DFT results

## InCd7Mg23CuO32(1 0 0) slab (P1, no. 1)
r2SCAN results
surface formation energy: 1.33 J m⁻²